1. trigonal ordered Cd<sub>0.75</sub>Zn<sub>0.25</sub>Se<sub>0.5</sub>Te<sub>0.5</sub> in P3m1, ε_[0001] = -4.5%, uniaxial: SevenNet-0 (machine-learned potential) frequency of the lowest Γ-point optical mode (negative values denote imaginary frequencies) 23.28 cm^-1
2. tetragonal Mn<sub>2</sub>PtZn in P4mm: MACE-MPA-0 (machine-learned potential) (remark: not the ground state; doubtful: it relaxed to a cell whose proportions differ from the given one's by over 8%) frequency of the lowest Γ-point optical mode (negative values denote imaginary frequencies) 116.5 cm^-1
3. CaTiO3 in R3m: PET-OMat-S (machine-learned potential) frequency of the lowest Γ-point optical mode (negative values denote imaginary frequencies) 41.47 cm^-1
4. orthorhombic ordered Si<sub>0.5</sub>Ge<sub>0.5</sub> in Imm2, (100)-plane biaxial strain: -2.25%: PET-OMAD-S (machine-learned potential) frequency of the lowest Γ-point optical mode (negative values denote imaginary frequencies) 91.56 cm^-1
5. rhombohedral Mg<sub>2</sub>TiGeO<sub>6</sub> in R3: MACE-MPA-0+D3(BJ) (machine-learned potential) frequency of the lowest Γ-point optical mode (negative values denote imaginary frequencies) 186.6 cm^-1
6. In2AlAs3 in I-4m2: MACE-MPA-0 (machine-learned potential) frequency of the lowest Γ-point optical mode (negative values denote imaginary frequencies) 56.53 cm^-1
7. AgBiPCl, 2D form, biaxially strained in plane by +1%: LDA frequency of the lowest Γ-point optical mode (negative values denote imaginary frequencies) 49.56 cm^-1
8. PtPdSi in F-43m: SevenNet-0 (machine-learned potential) frequency of the lowest Γ-point optical mode (negative values denote imaginary frequencies) 149.6 cm^-1
9. tetragonal ThPt<sub>2</sub>Si<sub>2</sub> in I4/mmm: GGA-PBEsol frequency of the lowest Γ-point optical mode (negative values denote imaginary frequencies) 42.76 cm^-1
10. tetragonal ordered Sn<sub>0.2</sub>Si<sub>0.8</sub>C in I-4: GFN1-xTB (tight binding) frequency of the lowest Γ-point optical mode (negative values denote imaginary frequencies) 185.4 cm^-1
11. tetragonal Al<sub>5</sub>P<sub>4</sub>Bi in I-4: PET-OMat-S (machine-learned potential) frequency of the lowest Γ-point optical mode (negative values denote imaginary frequencies) 96.07 cm^-1
12. trigonal Ge<sub>5</sub>Si in P-3m1, (0001) biaxial strain, ε<sub>∥</sub> = -3%, ε<sub>⊥</sub> = 0: GFN1-xTB (tight binding) frequency of the lowest Γ-point optical mode (negative values denote imaginary frequencies) 18.25 cm^-1
13. Sb2SeTe2, sheet: GGA-PBE frequency of the lowest Γ-point optical mode (negative values denote imaginary frequencies) 46.06 cm^-1
14. PbAlAsSe in P4/mmm: PET-OMat-S (machine-learned potential) frequency of the lowest Γ-point optical mode (negative values denote imaginary frequencies) -112.2 cm^-1
15. CuAu-I ordered InGaAs2 in P-4m2, -0.8% biaxial strain in the (001) plane: CHGNet 0.3.0 (machine-learned potential) frequency of the lowest Γ-point optical mode (negative values denote imaginary frequencies) 53.01 cm^-1
16. orthorhombic BiSc<sub>2</sub>F<sub>9</sub> in Cmmm: GGA-PBEsol frequency of the lowest Γ-point optical mode (negative values denote imaginary frequencies) -152.1 cm^-1, mean high-frequency relative permittivity 2.405, directionally averaged long-wavelength refractive index 1.551